Computed values

Calculations on Cr diffusing by the vacancy mechanism in NiAl (space group Pm3̄m) (occupying the Ni lattice site, associated with a missing Ni atom) with optB86b-vdW on r2SCAN geometries yield a Cr magnetic moment in the lowest-energy configuration of 2.32 μ_B.

Calculations on Cr diffusing by the vacancy mechanism in RuAl (space group Pm3̄m) (occupying the Al lattice site, associated with a missing Al atom) with optB86b-vdW on r2SCAN geometries yield a local magnetic moment on Cr in the transition state of 0 μ_B.

With optB86b-vdW on r2SCAN geometries, we obtain for Cr hopping between interstitial positions in NiSi (space group Pnma) (c > a > b) a local magnetic moment on Cr in the transition state of 1.80 μ_B.

Calculations on interstitial Cr in Ti2AlN (space group P63/mmc) with r2SCAN yield a local magnetic moment on Cr of 2.93 μ_B, a defect relaxation volume of 12.3 Å³, a minimum Cr-Al distance of 2.29 Å and a minimum Cr-Ti distance of 2.54 Å.